Within optB88-vdW//rev-vdW-DF2, the SiCl3–Cl bond-breaking step SiCl4* → SiCl3* + Cl* on Si-terminated CoSi2(111) with 1.3 iPr-amd nm⁻² preadsorbed (1.49 nm² cell, iPr-amd: N,N'-diisopropylacetamidinate) (remark: the same calculation in rev-vdW-DF2 missed its lab check on clean surfaces' barriers; the saddle is mainly another motion than the bond's breaking; the clean surface's cell may differ in width) is found to have an energy of the transition state less that on the clean surface, both relative to the gas of -0.27 eV.

polar Pca2₁ HfO2 with cation-site fractions of 6.25% Al and 3.12% Mo (stress-free, one Hf29Al2MoO64 SQS, homogeneous ferroelectric reversal, oxygen shifting across the cation planes via the Pbcm phase) was studied in r²SCAN+rVV10, where its mean travel of the anions relative to the cations equals 0.771 Å and its effective charge of an anion over its travel equals -2.04 e.

the aqueous complexation reaction [V(H2O)6]³⁺ + HPO4²⁻ = [V(H2PO4)(OH)(H2O)4]⁺ + H2O (ligand, in any protonation state: phosphate) was studied in r²SCAN-D4/SMD//B3LYP-D4 with no outer waters (remark: the same calculation in ωB97M-V/SMD missed its lab check; the method's mean absolute error on like measurements is 10.1 log units), where its log10 of the binding constant at 25 °C equals 28.8.

A Mg–Zn defect pair (MgAl–ZnAl) in AlN (charge 0, spin 1, about Cs symmetry, nucleus: Al with 4 N at 1.88 to 1.93 Å, 4.94 Å from the atom with the most spin) was studied in PBEsol on HSE06 geometries, where its quadrupole coupling eQVzz/h of ²⁷Al equals 4.89 MHz and its net spin on the atom (in its Voronoi cell) equals 0.003 electrons.